First-principles data

crystal; case; method; remark; charge state with the lowest formation energy at every Fermi level in the In₀.₅Ga₀.₅As gap [e]
interstitial H near the interface of Al2O3 on cation-terminated In0.5Ga0.5As(001); 5.1 Å into the amorphous Al2O3 from interface 1, the upper cation-terminated (001) face of In0.5Ga0.5As against Al2O3, bonded to 1 O at charge +1, bonded to 2 Al at charge -1; HISS; "one site in one model; shallow levels aren't counted; includes a wider rearrangement of the stack"; 1